{"formula": "elementary step CH3C(CH3)NCCHN* → CH3C(CH2)NCCHN* + H* at the Co/Si-terminated (110) surface of CoSi2", "xc": "RPBE//rev-vdW-DF2", "remark": "not checked against measurements", "ΔE_rxn (species adsorbed separately) [eV]": 0.58}
{"formula": "monoclinic ZrO2", "sg": "P21/c", "case": "Te on O's site, charge -1, spin 1/2, on the O site with 3 Zr at a mean 2.09 Å, about C1 symmetry, nucleus: Zr with 7 O at 2.04 to 2.30 Å, 3.07 Å from the atom with the most spin", "xc": "r2SCAN on HSE06 geometries", "remark": "hardly checked against measurements for such a metal; the orbital term is left out, and may be large; the isotropic part lacks core polarization; in a test radical the isotropic part was over 25% off the all-electron value", "Zr-91 spin-dipolar hyperfine constant A_dip (A∥ = A_iso + 2A_dip) [MHz]": -6.11}